Calculated properties

In1 P1 (F-43m, cubic), 1/2[1-10](111) slip, in the shuffle set, with 2×10²⁰ free holes per cm³ / PBEsol on r²SCAN geometries (remark: not checked against measurements) / unstable stacking energy, atoms relaxed laterally as well as along the fault normal 791 mJ/m²
pristine Pt(111), reaction Hf(NMe2)4 → C8H23HfN4* + H* (by C-H scission; Hf(NMe2)4 = tetrakis(dimethylamido)hafnium) at a full inhibitor layer of ethanol (bound by EtOH → C2H5O* + ½ H2; 4.2 per nm²), 1.67 nm² cell, gas at 10 Pa / transition-state theory on optB88-vdW//r²SCAN+rVV10 (remark: not checked against measurements; assumes that the H is carried off; from a constrained structure, not a true saddle; the reference layer relaxed to a lower form; with estimated vibrations) / log10 of the net rate per site in s⁻¹ at 150 °C, ignoring competing reactions 3.9 / log10 of the net rate per site in s⁻¹ at 250 °C, ignoring competing reactions 2.3 / log10 of the net rate per site in s⁻¹ at 350 °C, ignoring competing reactions 1.0